Computed values

DFT-r2SCAN predicts that interstitial C (C_i) in Tm6Ni16Zn7 (space group Fm-3m, No. 225) (remark: 4f moments left out) has a volume change on inserting one C atom of -1.4 Å³ and a ΔM_tot of the cell on adding one C atom of 0.00 μB.